Simulation summary

- monoclinic Mo3PtS7Te [Pm], +2.4% uniaxial strain along [100], other dimensions held: r2SCAN+D3(BJ) strain energy 5.507 meV atom⁻¹, uniaxial stress (tension positive) 3.764 GPa
- monoclinic La4ScSbSe2 [P2/m], on the lattice of La4BiSbSe2: DFT (r2SCAN) Debye temperature derived from elastic moduli 140.5 K